DFT results

Calculations on a C atom (bonded to 2 H, C and Al; one of 3 alike) of intact adsorbed AlEt3 on dehydrated a-SiO2 (strained, exposed Si sites, 1.4 free OH nm⁻²) (adsorbed at a surface density of 0.69 × 10¹⁴ per cm²) with HSE06 ΔSCF on r²SCAN+rVV10 geometries (remark: not checked against measurements; one small patch, and a learned potential made the glass; the surface is metastable, as it has a lower form; at best metastable, as a reacted form is lower) yield a core-level C 1s binding-energy shift (relative to C bonded to 2 H, C and Al in gaseous AlEt3) of -1.14 eV.